First-principles data

[r²SCAN+rVV10] In₂SSe₂ monolayer, α-In₂Se₃ structure, sulfur-indium-selenium-indium-selenium from the bottom, energy zero: polar form, fourfold metal down, structure: AbCaB, sixfold metals, middle anion centred, lattice of the polar form (remark: not checked against measurements): relative energy (polar phase set to zero) = 24.33 meV per 5-atom cell
[PBEsol on HSE06 geometries] zinc oxide, complex of zinc-site lithium and zinc-site lithium, charge -1, spin 1/2, about C1 symmetry, nucleus: O with 4 Zn at 1.95 to 1.99 Å, 3.06 Å from the atom with the most spin: isotropic part of the ¹⁷O hyperfine tensor = -1.17 MHz, anisotropic ¹⁷O hyperfine coupling constant b (A∥ = a + 2b) = -6.22 MHz, CQ(¹⁷O) = -0.55 MHz, Voronoi spin population of the atom = 0.036 electrons
[harmonic transition-state theory on RPBE//rev-vdW-DF2] the reaction Ru(Me-amd)2(CO)2* → Ru(Me-amd)(CO)2* + Me-amd* on Ru(10-15) precovered with 5.9 CH3 per nm², 1.69 nm² cell, Me-amd: N,N'-dimethylacetamidinate (remark: the layer rearranges into a higher form than its reference, and a lower one may exist; the search may have missed a lower arrangement of the layer; may be too fast, as any rise to the separated fragments isn't counted): log10 of the probability of reaction per impinging gas molecule at 300 °C, provided the layer does not block it = -44.2
[DFT-HSE06] gallium arsenide, complex of arsenic-site sulfur and the hydrogen interstitial, total spin moment of 0 μB in the +2 charge state and 1 μB in the +1 charge state, with a metastable structure in the +1 charge state (remark: one charge is never the lowest (negative U); the pair isn't bound at some charges; such barriers missed their lab check, and real ones can be far lower): non-radiative electron-capture barrier by Marcus theory, starting from charge state +2 = 0.00 eV, classical hole capture barrier at charge +1 from the configuration coordinate diagram = 0.22 eV, Marcus-theory energy barrier to hole capture, initial charge +1 = 0.22 eV
[DFT-r2SCAN] alpha-alumina [R3̄c], complex of aluminum-site yttrium and an oxygen self-interstitial, defect charge 0, C1 point symmetry: oxygen–oxygen bond distance in the defect centre = 1.421 Å, total magnetic moment (spin contribution) = 0 μ_B
[r²SCAN with half a core hole] amorphous In-Ga-Zn-O (In:Ga:Zn = 3:2:1), O atom (neighbours Ga at 1.84 Å (which has 4 O), In at 2.04 Å (6 O), In at 2.28 Å (6 O)), melt-quench model no. 1, without defects, 1 eV smearing, energy calibration from the experimental ZnO peak position (remark: not checked against measurements; a learned potential made the glass): O K-edge absorption intensity at the top of peak 1 of 2 (as a cross section) = 0.92 Mb, O K-edge XANES peak height (absolute cross section, 2nd of 2 peaks) = 1.06 Mb
[r²SCAN+rVV10//rev-vdW-DF2] Hf(NH₂)Br₄(ads) → Hf(NH)Br₄(ads) + H(ads) on HfN(100) with mixed Hf/N termination (remark: this method puts whole depositions too far uphill): reaction energy at infinite separation of the adsorbed species = -0.45 eV
[B3LYP-D4/C-PCM] first transition state in the aqueous cleavage of the Si-O bond of SiF-O at a corner of the cube Si8O12, whose other corners bear H (a cluster model of SiO2) by H3PO4, 3 further explicit waters, etchant at 1 mol/L, associative path; at this point: Si-O forms: Si–O distance to the leaving group = 1.627 Å, forming Si–O bond distance = 2.195 Å, angle θ between the incipient bond and the bond to the leaving group (LG) = 84 °